{"formula": "CsPbF₃", "sg": "R3m", "xc": "HSE06 hybrid DFT", "calculated Eg [eV]": 4.4}
{"formula": "Au₄PbSb₃", "sg": "Imm2", "xc": "r2SCAN meta-GGA", "calculated Eg [eV]": 0.0}
{"formula": "rock-salt AgBr", "xc": "HSE06 hybrid DFT", "calculated Eg [eV]": 2.0, "lab value": "band gap 2.7 eV (indirect)"}
{"formula": "CsPtTlP₂", "sg": "Cmcm", "xc": "HSE06 hybrid DFT", "calculated Eg [eV]": 1.0}
{"formula": "Ba₈(BrO₃)Br₁₅", "sg": "Pm", "xc": "r2SCAN+rVV10", "calculated Eg [eV]": 3.9}
{"formula": "NbSCl₃", "sg": "Cm", "xc": "HSE06 hybrid DFT", "calculated Eg [eV]": 2.3}
{"formula": "BaGaSiH", "sg": "P3m1", "xc": "G0W0 with spin-orbit coupling", "calculated Eg [eV]": 1.1}
{"formula": "LuSF", "sg": "R-3m", "xc": "HSE06 hybrid DFT", "calculated Eg [eV]": 3.5}